Computed values

DFT-PBE run on Ge2As2S2Te3 in Cm finished: volume per atom = 27.9 Å³/atom
DFT-PBE run on Y2PTe2O in P-3m1 finished: formation energy from the elements = -1.04 eV atom⁻¹
optB88-vdW run on rock-salt vanadium(IV) carbide, at 15 GPa (remark: without LO-TO splitting) finished: highest Γ-point phonon frequency = 581 cm-1
DFT-r2SCAN run on TiHfSi2O8 in Pmmm, -1.5% biaxial strain in the (010) plane finished: directionally averaged hole effective mass (harmonic mean) = 2.030 mₑ, mean in-plane stress σ_∥ (positive = tensile) = -10.90 GPa
DFT-r2SCAN run on Sc2Cd3SiO8 in Cm, on the lattice of Cd3Ga2SiO8 finished: theoretical direct gap E_g,dir = 1.885 eV
DFT-r2SCAN run on Sr2CoFeF9 in P21 finished: net magnetization = 0.15 μB per atom
MACE-MPA-0 (machine-learned potential) run on MoLu2N2O2 in P-6m2 finished: wavenumber of the lowest-lying optical phonon at the Brillouin zone centre (negative if imaginary) = -106.7 cm-1
DFT-PBE run on platinum(IV) selenide, two-dimensional structure, +2.4% uniaxial strain in its plane, at right angles to a shortest lattice vector finished: electron effective mass = 0.30 mₑ
DFT-PBEsol run on NiCoFe2 in Pmmm finished: net magnetization = 1.78 μB per atom
DFT-PBEsol run on NiCoMn in P3m1, -3% biaxial strain in the (0001) plane (remark: doubtful) finished: net magnetization = 0.14 μB per atom
PET-OMat-S (machine-learned potential) run on Pb6S5Se in C2/m, +1.5% biaxial strain in the (100) plane finished: strain energy per atom = 3.322 meV/atom, mean in-plane stress σ_∥ (positive = tensile) = 1.275 GPa
MACE-MPA-0 (machine-learned potential) run on Zn7SnS4Se4 in Cmmm (remark: without LO-TO splitting) finished: highest Γ-point phonon frequency = 218 cm-1
DFT-r2SCAN run on CdTl2Se2O6 in R-3m finished: formation energy from the elements = -1.04 eV atom⁻¹
DFT-PBEsol run on AuPd in R-3m, +1.5% biaxial strain in the (0001) plane finished: volume per atom = 16.0 Å³/atom
optB88-vdW run on Ge2Sb2Se5 in Cm, +0.8% biaxial strain in the (010) plane (remark: doubtful: the gap is so narrow that the bands may be crossed or inverted) finished: theoretical direct gap E_g,dir = 0.269 eV
PET-MAD-S 1.6 (machine-learned potential) run on BaSb2 in P21/m, +2.4% uniaxial strain along [001] (remark: doubtful: it relaxed to a cell whose proportions differ from the given one's by over 8%) finished: strain energy per atom = 1.728 meV/atom, axial stress under uniaxial loading (tensile positive) = 0.638 GPa